Calculated properties

- dehydrated amorphous SiO₂ surface exposing strained silicon atoms and bearing 1.4 free OH groups per square nanometer, C atom (bonded to 2 H, C and Ru) of intact adsorbed (2,4-dimethylpentadienyl)(ethylcyclopentadienyl)ruthenium, surface concentration Γ = 0.69 nm⁻²: PBEsol ΔSCF on r2SCAN+rVV10 geometries (remark: not checked against measurements; one small patch, and a learned potential made the glass; the surface is metastable, as it has a lower form) core-level C 1s binding-energy shift (relative to C bonded to 2 H, C and Ru in gaseous Ru(EtCp)(dmpd)) 1.28 eV